polar orthorhombic (Pca21) Hf0.5Zr0.5O2 with Sr on 6.25% of the cation sites and compensating vacancies on 3.12% of the O sites (stress-free, one quasi-random Hf15Zr15Sr2O62 cell, single domain, axis 1 the long one and 3 along the polarization as counted from fluorite) was studied in r2SCAN+rVV10 (remark: not checked against measurements), where its d33 equals -2.6 pm/V, its d31 equals -1.0 pm/V, its d32 equals -4.1 pm/V, its d15 equals -3.6 pm/V, its d24 equals 6.0 pm/V and its d33,f (clamped film, along c) equals -4.26 pm/V. Within hybrid DFT (HSE06), Sm-doped polar orthorhombic ZrO2 (Pca2₁) with Sm on 18.8% of cation sites and charge-compensating vacancies on 4.69% of O sites (cell and ions relaxed to zero stress, single Zr26Sm6O61 SQS cell, single-domain state, 1 along the long axis, 3 along P measured from the fluorite phase) (remark: not checked against measurements; the polar phase is strongly distorted) is found to have a d33 of 0.7 pm/V, a d31 of -1.9 pm/V, a d32 of -1.9 pm/V, a d15 of 1.8 pm/V, a d24 of 8.2 pm/V and a d33,f (clamped film, along c) of -0.50 pm/V. Within r2SCAN+rVV10, polar orthorhombic (Pca21) HfO2 with La on 12.5% of the cation sites and Ta on 12.5% of the cation sites (stress-free, one quasi-random Hf24La4Ta4O64 cell, single domain, axis 1 the long one and 3 along the polarization as counted from fluorite) (remark: not checked against measurements; the polar phase is strongly distorted; uncertain, as one strain is very soft) is found to have a d33 of -9.0 pm/V, a d31 of -11.7 pm/V, a d32 of 0.0 pm/V, a d15 of -15.3 pm/V and a d24 of 9.0 pm/V. La-doped polar orthorhombic HfO2 (Pca2₁) with La on 6.25% of cation sites and charge-compensating vacancies on 1.56% of O sites (cell and ions relaxed to zero stress, single Hf30La2O63 SQS cell, single-domain state, 1 along the long axis, 3 along P measured from the fluorite phase) was studied in hybrid DFT (HSE06) (remark: not checked against measurements), where its d33 equals -1.9 pm/V, its d31 equals -4.7 pm/V, its d32 equals -1.8 pm/V, its d15 equals -5.5 pm/V, its d24 equals 5.0 pm/V and its d33,f (clamped film, along c) equals -3.62 pm/V. wz-GaN with a cation-site Er concentration of 25% (zero pressure, one Ga36Er12N48 SQS, single-domain state) was studied in DFT (PBEsol) (remark: the same calculation in r2SCAN+rVV10 missed its lab check), where its d33 equals 11.1 pm/V, its d31 equals -4.8 pm/V, its d15 equals -4.4 pm/V and its d33,f (clamped film, along c) equals 6.54 pm/V. Sr-doped polar orthorhombic Hf0.75Zr0.25O2 (Pca2₁) with Sr on 6.25% of cation sites and charge-compensating vacancies on 3.12% of O sites (cell and ions relaxed to zero stress, single Hf23Zr7Sr2O62 SQS cell, single-domain state, 1 along the long axis, 3 along P measured from the fluorite phase) was studied in r2SCAN+rVV10 (remark: not checked against measurements), where its d33 equals -2.6 pm/V, its d31 equals -1.3 pm/V, its d32 equals -3.6 pm/V, its d15 equals -3.2 pm/V, its d24 equals 5.5 pm/V and its d33,f (clamped film, along c) equals -4.14 pm/V. wz-Al0.67Sc0.33N with a cation-site Lu concentration of 16.7% (zero pressure, one Al24Sc16Lu8N48 SQS, single-domain state) was studied in DFT (LDA) (remark: the same calculation in r2SCAN+rVV10 missed its lab check), where its d33 equals 100.5 pm/V, its d31 equals -34.4 pm/V, its d15 equals -1.5 pm/V and its d33,f (clamped film, along c) equals 28.05 pm/V. Within DFT (LDA), Be/Si co-substituted wurtzite GaN with cation-site fractions of 12.5% Be and 12.5% Si (zero pressure, one Ga36Be6Si6N48 SQS, single-domain state) (remark: the same calculation in r2SCAN+rVV10 missed its lab check) is found to have a d33 of 2.2 pm/V, a d31 of -1.2 pm/V, a d15 of -2.7 pm/V and a d33,f (clamped film, along c) of 1.62 pm/V. Within DFT (LDA), wz-Al0.75Sc0.25N with a cation-site Ga concentration of 50% (zero pressure, one Ga24Sc12Al12N48 SQS, single-domain state) (remark: the same calculation in r2SCAN+rVV10 missed its lab check) is found to have a d33 of 11.1 pm/V, a d31 of -4.5 pm/V, a d15 of -3.6 pm/V and a d33,f (clamped film, along c) of 6.78 pm/V. wurtzite AlN with Sr on 4.17% of the cation sites and Hf on 4.17% of the cation sites (stress-free, one quasi-random Al44Sr2Hf2N48 cell, single domain) was studied in DFT (PBEsol) (remark: the same calculation in r2SCAN+rVV10 missed its lab check), where its d33 equals 8.3 pm/V, its d31 equals -3.3 pm/V, its d15 equals -3.8 pm/V and its d33,f (clamped film, along c) equals 5.84 pm/V. Within DFT (PBEsol), wurtzite AlN with Zn on 12.5% of the cation sites and Hf on 12.5% of the cation sites (stress-free, one quasi-random Al36Zn6Hf6N48 cell, single domain) (remark: the same calculation in r2SCAN+rVV10 missed its lab check) is found to have a d33 of 14.6 pm/V, a d31 of -5.5 pm/V, a d15 of -3.3 pm/V and a d33,f (clamped film, along c) of 9.25 pm/V. wurtzite AlN with Y on 8.33% of the cation sites, with the dopants confined to every second basal plane (stress-free, Al44Y4N48 cell, single domain) was studied in r2SCAN+rVV10 (remark: this method missed its lab check), where its d33 equals 6.5 pm/V, its d31 equals -2.7 pm/V, its d15 equals -3.5 pm/V and its d33,f (clamped film, along c) equals 4.67 pm/V. Within DFT (r2SCAN), wz-GaN with a cation-site Sc concentration of 16.7% (zero pressure, one Ga40Sc8N48 SQS, single-domain state) (remark: the same calculation in r2SCAN+rVV10 missed its lab check) is found to have a d33 of 5.4 pm/V, a d31 of -2.4 pm/V, a d15 of -3.1 pm/V and a d33,f (clamped film, along c) of 3.67 pm/V. Within r2SCAN+rVV10, wurtzite Al0.67Sc0.33N with La on 2.08% of the cation sites (stress-free, one quasi-random Al31Sc16LaN48 cell, single domain) (remark: this method missed its lab check) is found to have a d33 of 22.4 pm/V, a d31 of -8.2 pm/V, a d15 of -3.2 pm/V and a d33,f (clamped film, along c) of 12.07 pm/V. polar orthorhombic (Pca21) Hf0.5Zr0.5O2 with Ge on 9.38% of the cation sites (stress-free, one quasi-random Zr15Hf14Ge3O64 cell, single domain, axis 1 the long one and 3 along the polarization as counted from fluorite) was studied in r2SCAN+rVV10 (remark: not checked against measurements; uncertain, as one strain is very soft), where its d33 equals -2.8 pm/V, its d31 equals -7.7 pm/V, its d32 equals -1.5 pm/V, its d15 equals -9.8 pm/V and its d24 equals 13.9 pm/V. Within r2SCAN+rVV10, Hf0.5Zr0.5O2:Ce (Pca2₁, Ce on 25% of cation sites) (cell and ions relaxed to zero stress, single Hf12Zr12Ce8O64 SQS cell, single-domain state, 1 along the long axis, 3 along P measured from the fluorite phase) (remark: not checked against measurements; functionals disagree widely) is found to have a d33 of -2.6 pm/V and a d33,f (clamped film, along c) of -3.45 pm/V.